Computed values

Ga4CdMgO8 in F-43m, No. 216 ((001) in-plane biaxial strain of +2%, no out-of-plane cell relaxation) was studied in DFT (PBE), where its static dielectric constant equals 12.8.
Within DFT (PBEsol), NbTiSr2O6 in P4/mmm, No. 123 (8 GPa) is found to have a calculated band gap of 0.00 eV.
BeCo2Ti in Fm-3m, No. 225 was studied in DFT (PBE), where its volume equals 10.9 Å³ per atom.
Al2Ir in P4/mmm, No. 123 ((001)-plane biaxial strain: +1%) was studied in DFT (PBE), where its lattice constant a equals 4.333 Å, its lattice constant c equals 2.806 Å, its density equals 7.760 g/cm³, its mean distance to the nearest neighbour equals 2.581 Å, its shortest distance from Ir to its first shell of neighbours equals 2.581 Å and its longest distance from Ir to its first shell of neighbours equals 2.806 Å.
Within DFT (PBEsol), Si3Ge2Sn in P3m1, No. 156 ((0001)-plane biaxial strain: +1%) is found to have a volume of 23.4 Å³ per atom.
Ni3Y in Pm-3m, No. 221 was studied in PET-OMat-S (machine-learned potential), where its longitudinal speed of sound in a polycrystal equals 4.969 km/s, its transverse speed of sound in a polycrystal equals 2.662 km/s and its elastic Debye temperature equals 365.3 K.
Within DFT (PBEsol), AlGaAu6H12 in R-3m, No. 166 is found to have a density of 8.113 g/cm³, a mean distance to the nearest neighbour of 1.839 Å, a lattice constant a of 6.715 Å, a lattice constant c of 20.29 Å and a mean distance from the H site to its first shell of neighbours of 1.670 Å.
KSbS2 in R-3m was studied in PET-MAD-S 1.6+D3(BJ) (machine-learned potential), where its volume equals 25.8 Å³ per atom.
Within HSE06@PBE, AlGaInP3 in Imm2, No. 44 ((001)-plane biaxial strain: +2%) is found to have a calculated band gap of 2.12 eV.
Within PET-OMat-S (machine-learned potential), Al5GaInAs7 in Cm, No. 8 is found to have a lowest optical phonon at the zone centre (negative if imaginary) of 50.06 cm⁻¹.
AlBN2 in P-6m2 was studied in rVV10, where its volume equals 12.6 Å³ per atom.
Ga2AlP3 in Imm2, No. 44 (8 GPa) was studied in DFT (PBEsol), where its calculated smallest direct gap equals 1.729 eV.
Within DFT (PBEsol), AlGa2Sb3 in Imm2, No. 44 (under uniaxial strain of -1% in the [100] direction) is found to have a longest distance from Al to its first shell of neighbours of 2.670 Å and a mean transverse strain of 0.244 %.
Ca6SnGeO2 in P4/mmm (P4/mmm order with 67% unlike pairs) was studied in PBE+D3 (remark: doubtful: it includes the strain energy of another functional's geometry), where its energy relative to the Fm-3m order equals -1.625 meV/atom.
In2BiYO6 in P-3m1, No. 164 ((0001)-plane biaxial strain: +3%) was studied in SevenNet-l3i5 (machine-learned potential), where its volume equals 15.5 Å³ per atom.
Within DFT (PBEsol), Al2GaN3 in Cm, No. 8 ((010)-plane biaxial strain: +1.5%) is found to have a longest distance from Al to its first shell of neighbours of 1.928 Å and a strain normal to the (010) plane of -0.873 %.
Within DFT (PBEsol), GeSiO4 in C2 (-0.5% uniaxial strain along [001]) (remark: doubtful) is found to have a hole mass (harmonic mean over directions) of 4.410 m_e.
In2Ga3P3As2 in Cm (-0.75% biaxial strain in the (100) plane) was studied in HSE06@PBE, where its calculated smallest direct gap equals 1.207 eV.
GaCuSTe in I212121, No. 24 ((010)-plane biaxial strain: -1.6%) was studied in PET-OMAD-S (machine-learned potential), where its energy relative to the unstrained cell equals 2.659 meV/atom and its mean in-plane stress, positive in tension equals -1.190 GPa.
Within DFT (PBE), Zn2Cd2SeSTe2 in P3m1, No. 156 is found to have a calculated smallest direct gap of 0.714 eV.
HgPBr in Cm, No. 8 was studied in PBE+D3(BJ), where its lattice constant a equals 7.624 Å, its lattice constant b equals 4.382 Å, its lattice constant c equals 5.737 Å, its density equals 6.040 g/cm³, its mean distance to the nearest neighbour equals 2.387 Å and its β of the conventional cell equals 116.7 °.
RuMoN2 in P63/mmc, No. 194 was studied in DFT (r2SCAN), where its density of states within about 0.2 eV of the Fermi level equals 0.714 states/eV per atom.
As measured, unstrained CdSe (α, P63mc) has a band gap of 1.74 eV (298 K). CdSe in P63mc, No. 186 (constrained to the CdS lattice) was studied in HSE06@PBE, where its calculated band gap equals 1.78 eV.
Within hybrid DFT (HSE06), bütschliite CaK2C2O6 is found to have a calculated smallest direct gap of 6.290 eV.
In experiments on Ge3N4 (phase not stated), the formation enthalpy is -61.9 kJ/mol (298 K). Within DFT (r2SCAN), α-Ge3N4 (remark: doubtful: it includes the strain energy of another functional's geometry) is found to have a formation energy of -0.17 eV per atom.
Within PET-OMAD-S (machine-learned potential), ZnGeN2 in P-6m2, No. 187 is found to have a lowest optical phonon at the zone centre (negative if imaginary) of -244.6 cm⁻¹.
Within DFT (PBE), Cr2LiK3O8 in P-3m1, No. 164 (remark: doubtful) is found to have a hole mass (harmonic mean over directions) of 3.702 m_e.
PbMn2GeO6 in P4mm was studied in rev-vdW-DF2, where its density equals 6.822 g/cm³, its mean distance to the nearest neighbour equals 1.930 Å, its lattice constant a equals 3.722 Å, its lattice constant c equals 8.533 Å and its mean distance from the Mn site to its first shell of neighbours equals 1.844 Å.
NiCoFe in Imm2, No. 44 (constrained to the FeCoPt lattice) was studied in DFT (PBE), where its density of states within about 0.2 eV of the Fermi level equals 1.360 states/eV per atom, its mean Fermi velocity equals 2.155 10⁵ m/s, its spin polarisation near the Fermi level equals -76.34 % and its largest spin moment on one atom equals 2.775 μB.
TiCoNiSi6 in P3m1 was studied in PET-OMat-S (machine-learned potential), where its bulk modulus equals 135 GPa.
Within DFT (r2SCAN), Ti4C3N in Pm-3m, No. 221 is found to have a volume of 9.9 Å³ per atom.
Within DFT (LDA), WSe3 in Pm-3m is found to have a bulk modulus of 89 GPa.